DFT results

Calculations on orthorhombic intermetallic V₆Ir₃Rh (space group Amm2, No. 38) with r2SCAN meta-GGA yield an average distance between Ir and its 4 nearest neighbours of 2.529 angstrom.